First-principles data

According to r2SCAN+U, monoclinic VNbO4 in P2/c, no. 13 has an electron effective mass of 4.00 m_e. According to r2SCAN+rVV10, orthorhombic Li2CsBr3 in Pbcn, no. 60 has an electron effective mass of 0.37 m_e. At the r²SCAN level, LN-type zinc tin trioxide shows an electron effective mass of 0.23 m_e. According to r2SCAN+U, rhombohedral NiPtB2O6 in R-3, no. 148 has an electron effective mass of 3.30 m_e. At the r2SCAN+rVV10 level, triclinic C20H16N2O2 in P-1, no. 2 shows an electron effective mass of 4.20 m_e. At the r2SCAN+rVV10 level, orthorhombic americium(II) bromide (AmBr2) in Pnma, no. 62 shows an electron effective mass of 0.38 m_e. According to r2SCAN+rVV10, monoclinic InHgS in C2/m, no. 12 has an electron effective mass of 0.41 m_e. According to r2SCAN+rVV10, tetragonal VHgLiO4 in P-421m, no. 113 has an electron effective mass of 1.10 m_e. According to r²SCAN, Gd3(SeO3)4F in P63mc has an electron effective mass of 9.90 m_e. At the r2SCAN+rVV10 level, orthorhombic ordered Rb0.5Li0.5Br0.5Cl0.5 in Cmcm, no. 63 shows an electron effective mass of 0.40 m_e. According to r2SCAN+rVV10, trigonal Sr2BaAs2 in P-3m1, no. 164 has an electron effective mass of 0.75 m_e. According to r2SCAN+rVV10, orthorhombic RbIO2Cl2 in Cmcm, no. 63 has an electron effective mass of 2.30 m_e. According to r²SCAN, orthorhombic TiTh2N4 in Cmce, no. 64 has an electron effective mass of 0.30 m_e. At the r2SCAN+rVV10 level, C8H5BrCl3N3 in P21/m shows an electron effective mass of 3.40 m_e. At the r²SCAN level, trigonal TiLi2N2 in P-3m1, no. 164 shows an electron effective mass of 0.88 m_e. According to r²SCAN, monoclinic Pu2BaRb3O9 in Cm, no. 8 has an electron effective mass of 8.80 m_e. According to r2SCAN+rVV10, triclinic C19H20Ru in P-1, no. 2 has an electron effective mass of 9.10 m_e. At the r2SCAN+rVV10 level, K4Tb3HoS8 in R-3m shows an electron effective mass of 0.58 m_e. At the r2SCAN+rVV10 level, triclinic C15H11N5O in P-1, no. 2 shows an electron effective mass of 11.00 m_e. At the r2SCAN+rVV10 level, monoclinic PaTl2Br6 in P21/c, no. 14 shows an electron effective mass of 17.00 m_e. According to r²SCAN, SrLa2S2F4 in I4/mmm has an electron effective mass of 0.62 m_e. According to r²SCAN, rhombohedral Hf3CdRb2O8 in R3m, no. 160 has an electron effective mass of 0.48 m_e. At the r²SCAN level, tetragonal CuLi5O2S in P4/mmm, no. 123 shows an electron effective mass of 0.93 m_e. According to r²SCAN, Na2PdO2 in Immm has an electron effective mass of 1.10 m_e.